Calculated properties

We ran transition-state theory on rev-vdW-DF2//r2SCAN+rVV10 on the reaction O-H* + MoO2Cl2 → O-MoO2Cl* + HCl (first ligand exchange) on hydroxylated ZrO2 (monoclinic) (001), 7.5 bridging OH/nm^2 (1.07 nm² cell) (remark: r2SCAN+rVV10 missed its lab check on barriers) and found that its log10(rate/s⁻¹) per free site from the gas at 1 Torr, 400 °C is 1.8, its log10 of the surface reaction rate constant in s⁻¹, starting from the adsorbed state, at 100 °C is -6.1, its log10 of the surface reaction rate constant in s⁻¹, starting from the adsorbed state, at 200 °C is -1.8, its log10 of the surface reaction rate constant in s⁻¹, starting from the adsorbed state, at 300 °C is 1.0 and its log10 of the surface reaction rate constant in s⁻¹, starting from the adsorbed state, at 400 °C is 2.9.

We ran transition-state theory on rev-vdW-DF2//r2SCAN+rVV10 on the reaction Ru(dmbd)(CO)3 → Ru(dmbd)(CO)2* + CO (Ru(dmbd)(CO)3 = tricarbonyl(2,3-dimethylbutadiene)ruthenium) at a full inhibitor layer of bis(dimethylamino)dimethylsilane (bound by SiMe2(NMe2)2 + H* → SiC4H12N* + C2H7N; 2.1 per nm²) on a-SiO2 slab with 4.1 surface OH per nm² (1.45 nm² cell, gas at 10 Pa) (remark: not checked against measurements; one patch of a glass that a learned potential made; the slab has a lower form; with estimated vibrations) and found that its decadic logarithm of the rate coefficient in s⁻¹ for reaction out of the adsorbed state at 250 °C is -11.9.

We ran HSE06 (partly with r2SCAN force constants) + T-matrix and Boltzmann transport on Sb on Al's site in alpha-Al2O3 in R-3c (charge +2, no free-carrier scattering, averaged over directions) (remark: the same calculation in r2SCAN missed its lab check on dopants that give free carriers; the defect's scattering is probably a little low) and found that its defect density threshold for 10% suppression of κ_ph at T = 300 K is 2.4e+19 cm⁻³ and its defect density threshold for 50% suppression of κ_ph at T = 300 K is 4.1e+20 cm⁻³.

We ran optB88-vdW//rev-vdW-DF2 on CH3CNCH2* → CH3CNCH* + H* on Al/Ir-terminated IrAl(110) (remark: the same calculation in rev-vdW-DF2 missed its lab check) and found that its energy barrier for the surface reaction from the adsorbed initial state is 0.56 eV.

When the reaction [C2H5S]* + Hf(NMe2)4 → NMe2* + [C2H5S]Hf(NMe2)3 (Hf(NMe2)4 = tetrakis(dimethylamido)hafnium) at a full inhibitor layer of ethanethiol (bound by EtSH → C2H5S* + ½ H2; 6.1 per nm²), less one molecule per cell, on Cu(111) (clean surface) (1.48 nm² cell) is calculated with optB88-vdW//r2SCAN+rVV10 (remark: not checked against measurements; from a constrained structure, not a true saddle), the transition-state energy relative to the separated reactants is 1.10 eV and the energy barrier with respect to the adsorbed state is 2.06 eV.

When the reaction BuSH → SBu* + H* (by S-H scission; BuSH = butanethiol) on bare Ru(10-10) (0.92 nm² cell) is calculated with r2SCAN+rVV10 (remark: not checked against measurements; r2SCAN+rVV10's magnetism here may be an artefact), the ΔE_r for forming the adsorbed products from the non-interacting reactants is -3.37 eV.

When the reaction Ir(acac)3* → Ir(CH3C(O)CC(CH3)O)(acac)2* + H* on Ir(111) precovered with 11.2 Al per nm² (1.61 nm² cell, acac: acetylacetonate) is calculated with rev-vdW-DF2 (remark: the surface itself rearranges; the layer rearranges into a higher form than its reference, and a lower one may exist; the search may have missed a lower arrangement of the layer), the length of the breaking C-H bond in the transition state is 1.71 Å, the magnitude of the imaginary frequency at the transition state in the rigid-slab approximation is 1267 cm-1 and the q_ads(TS), net Bader charge is -5.43 e.

We ran RPBE on r2SCAN+rVV10 geometries on single In atom on Se-deficient freestanding monolayer 1T-PtSe2, one Se atom removed from the top surface (remark: the same calculation in r2SCAN+rVV10 missed its lab check; may not be converged) and found that its E_b at the lowest-energy site, relative to the free atom (positive = bound) is 1.75 eV and its energy of the lowest-energy site referenced to the adatom on the pristine sheet is -0.66 eV.

We ran optB88-vdW//rev-vdW-DF2 on adsorbed AlF on Al/Ni-terminated NiAl(110) (remark: the same calculation in rev-vdW-DF2 missed its lab check) and found that its binding energy to the surface (negative if bound) is -2.09 eV and its reaction energy of formation from solid aluminum, gaseous HF and gaseous H2 is -2.24 eV.

We ran r2SCAN on an O atom (bonded to 3 In at 2.05 to 2.07 Å) in a-InGaZnO (In:Ga:Zn = 4:1:1) (defect-free, quenched sample 4) (remark: such values missed their lab check; a learned potential made the glass) and found that its nuclear quadrupole coupling constant C_Q of ¹⁷O is 6.04 MHz and its asymmetry η_Q of the quadrupole coupling tensor is 0.33.

When a Fe(Ga) center in β-gallium oxide in #12 (charge +1, spin 2, on the Ga site with 6 O at a mean 2.00 Å, about C1 symmetry, nucleus: O with 2 Ga at 1.84 to 1.94 Å and 1 Fe at 1.96 Å, 1.96 Å from the atom with the most spin) is calculated with HSE06 (remark: the ground state is unsure), the p-orbital spin population in the atom's PAW sphere is 0.151 electrons.

We ran B2GP-PLYP-D3(BJ)//ωB97X-D3(BJ) on the gas-phase dissociative ionization e⁻ + Mo(EtCp)2 → Mo(EtCp) + EtCp⁺ + 2 e⁻ (remark: not checked against measurements; a ground state's spin is unsure) and found that its thermochemical threshold at 0 K is 13.62 eV.

We ran one-shot HSE06 on r2SCAN+rVV10 orbitals and geometries on a vacuum-separated Hf0.5Zr0.5O2 (210) slab containing 8 cation planes and constructed from the antipolar orthorhombic structure (space group Pbca) (indexed on a 10.0 × 5.2 × 5.1 Å cell, Hf and Zr in alternate planes, bare) (remark: not checked against measurements; the k-mesh can miss a band edge) and found that its depth of the valence band maximum below the higher of the two surface vacuum levels is 6.64 eV, its E_vac − E_VBM at the surface with the lower E_vac is 6.53 eV, its EA (higher-vacuum-level surface) is 1.45 eV, its electron affinity relative to the lower of the film's two vacuum levels is 1.34 eV and its calculated band gap (counting any surface states) is 5.19 eV.

We ran PBE0-D3(BJ)//ωB97X-D3(BJ) on the dissociative (e, 2e) ionization of an isolated InH3(OH2) molecule into free H2O and the loosely bound complex InH3⁺ (remark: not checked against measurements) and found that its thermochemical threshold at 0 K is 9.87 eV.

We ran LDA on Zn0.67Mg0.33O:Be (16.7 cat%), layered hexagonal structure with the layers fixed flat (stress-free, one quasi-random Zn24Mg16Be8O48 cell) (remark: not checked against measurements) and found that its E − E_wz is 105.9 meV per formula unit.

We ran r2SCAN on silicon-doped InAs (F-43m) with a dopant concentration of 6.6×10²⁰ atoms/cm³ (3.7% of the indium replaced) (periodic array of neutral dopants, at the undoped r2SCAN+rVV10 lattice, no spin-orbit coupling) (remark: not checked against measurements) and found that its electron–dopant scattering potential (rms matrix element × cell volume) for states 0.60 Å⁻¹ apart and 1.21 eV from the band edge is 230 eV Å³.

We ran r2SCAN on the Σ3 [1-10] (22-1)/(001) asymmetrical tilt grain boundary in bcc molybdenum (remark: not checked against measurements) and found that its W_sep is 5.32 J/m2.

When an O atom (neighbours Zn at 1.96 Å (which has 4 O), Zn at 2.04 Å (4 O), In at 2.14 Å (5 O), In at 2.31 Å (4 O); 5.13 Å from the defect) at an O vacancy holding one H (charge 0; as H on metal; the missing O was bonded to 2 In and 1 Ga; nearest metals Ga at 1.7 Å, In at 2.3 Å, In at 3.3 Å, Ga at 3.5 Å and Zn at 3.7 Å) in amorphous InGaZnO4 quenched at 270 K/ps is calculated with r2SCAN (remark: not checked against measurements; a learned potential made the glass; this form is never the stable one in HSE06), the one-third of the trace of the ¹⁷O hyperfine tensor is -83.0 MHz, the principal ¹⁷O hyperfine coupling constant of smallest magnitude is -70.0 MHz, the ¹⁷O hyperfine tensor eigenvalue of second-largest magnitude is -70.0 MHz and the oxygen-17 principal hyperfine parameter A of largest magnitude is -109 MHz.

We ran PBEsol ΔSCF on r2SCAN geometries on an added F atom (bonded to 1 Si at 1.63 Å and 1 Ti at 2.23 Å with an angle of 158°; 2.1 Å into the amorphous SiO2 from the electrode's outer plane) at F on O's site (2.1 Å into the amorphous SiO2 from the electrode's outer plane) in a stack of MIM capacitor with TiN(001) electrodes, amorphous HfO2 and amorphous SiO2 dielectrics and 1.7 added O per nm² (remark: atoms' shifts narrowly missed their lab check; one small model of the interface; the oxide's binding energies are probably too high) and found that its F 1s core-level binding energy referenced to E_F and calibrated against one experimental peak is 687.34 eV.

We ran ωB97M-V/SMD//B3LYP-D4 with 12 explicit outer waters on [Ti(OH)(H2O)5]²⁺(aq) (octahedral, doublet) and found that its mean IAO-derived total charge carried by the outer-shell waters is 0.69 e.

We ran optB88-vdW//rev-vdW-DF2 on the reaction TiBr* → Ti* + Br* on Si-terminated C54-TiSi2(111) precovered with 8.8 Si per nm² (1.36 nm² cell) (remark: this method puts whole depositions too far uphill) and found that its surface reaction energy ΔE, each adsorbate in its own cell is 0.88 eV.

We ran PBE0-D3(BJ)/SMD//B3LYP-D4 on the aqueous cleavage of the Ge-H bond of GeH(GeH3)2-H (a cluster model of germanium) by water (3 further explicit waters, in pure water, direct path with no adduct) (remark: this method missed its lab check; ωB97M-V's barriers for Ge and SiGe are far above those from measured etch rates) and found that its maximum Gibbs energy rise from the reactants or any minimum to a later transition state at 25 °C is 177.6 kJ mol⁻¹ and its log10(k_Eyring/s⁻¹) per bond at 25 °C in pure water is -18.3.

We ran transition-state theory on ωB97M-V//PBE0-D3(BJ) on the gas-phase reaction SiH2I2 + NH3 → SiHI2(NH2) + H2 (remark: not checked against measurements; the barrier from the reactants' complex may be much higher) and found that its log10 of the reaction frequency per molecule (s⁻¹) in 100 Pa of co-reactant at 200 °C is -13.4, its log10 of the reaction frequency per molecule (s⁻¹) in 100 Pa of co-reactant at 300 °C is -10.6 and its log10 of the reaction frequency per molecule (s⁻¹) in 100 Pa of co-reactant at 400 °C is -8.6.

When rutile TiO2 ((100) film clamped to the lattice of IrO2, space group Pnn2) is calculated with r2SCAN+rVV10 (remark: not checked against measurements), the calculated band gap is 2.50 eV.

We ran r2SCAN+rVV10//rev-vdW-DF2 on C2H2* on CO-precovered Rh(111), 6.0 CO nm⁻² (1.01 nm² cell) (remark: the same calculation in rev-vdW-DF2 missed its lab check on clean surfaces; the slab's lower magnetic state isn't used) and found that its binding energy to the surface (negative if bound) is -3.12 eV and its coverage-induced change in adsorption energy from the clean surface (positive if weaker) is 0.03 eV.

When the product-side complex on the gas-phase ligand-exchange pathway from WF6 + Al(CH3)2Cl to WClF5 + Al(CH3)2F (singlet) is calculated with PW6B95-D3(BJ)//ωB97X-D3(BJ) (remark: not checked against measurements), the enthalpy change from the free reactants at 298 K is -45.8 kJ mol⁻¹.

When LiZrSe2 in P-3m1 (r2SCAN structure) is calculated with PBEsol (remark: the lattice has imaginary phonons at 295 K in one or more functionals), the G/A (ballistic) across (0001) is 0.209 ×10¹⁵ S/m², the G/A (ballistic) across (10-10) is 0.525 ×10¹⁵ S/m², the G/A (ballistic) across (11-20) is 0.524 ×10¹⁵ S/m² and the G/A (ballistic) across (10-11) is 0.471 ×10¹⁵ S/m².

When a C atom (bonded to O and 3 C; one of 3 alike) of gaseous tris(tert-butoxo)bismuth (Bi(OtBu)3) (isolated molecule) is calculated with PBEsol ΔSCF on r2SCAN+rVV10 geometries (remark: its lab check passed, but lacked some of these elements), the carbon 1s ionisation energy referred to the vacuum level and calibrated against one measured line is 291.74 eV and the C 1s binding energy shift relative to C bonded to 4 H in gas-phase CH4 is 0.90 eV.

When ZrCp(NMe2)3 adsorbed on hydroxylated wurtzite ZnO(10-10), with 3.0 terminal OH, 3.0 bridging OH and 3.0 H2O per nm² (coverage 0.75 per nm², reacted: ZrC11H24N3 (with H from the surface, on O)) is calculated with RPBE-D3//r2SCAN+rVV10 (remark: not checked against measurements; other products may be lower), the reactive chemisorption energy, gas-phase reference (negative = exothermic) is -1.55 eV.

When N on O's site in amorphous In-Ga-Zn oxide (In:Ga:Zn = 3:1:1) (at an O site originally bonded to In at 2.10 Å, In at 2.18 Å, In at 2.23 Å, In at 2.40 Å) is calculated with HSE06 (remark: a learned potential made the glass; not checked against measurements, and a related check on crystals missed; the RPA puts such levels lower in energy; one site in one model), the (+/−) level's depth below the conduction band minimum is 1.10 eV.

When the reaction Al(CH3)3* → Al(CH3)2* + CH3* on Al-terminated RuAl(100) precovered with 2.5 acac per nm² (1.61 nm² cell, acac: acetylacetonate) is calculated with rev-vdW-DF2, the length of the breaking Al-C bond in the transition state is 3.74 Å, the magnitude of the imaginary frequency at the transition state in the rigid-slab approximation is 89 cm-1 and the ZPVE correction to the forward barrier height is 0.02 eV.

We ran RPBE on rescaled r2SCAN geometries on a H(i) center in Ta2AlC in #194 (most stable site, H taken from H2 gas) (remark: not checked against measurements) and found that its solution energy without ZPE correction is 0.54 eV and its energy of dissolution (r2SCAN ZPVE included) is 0.57 eV.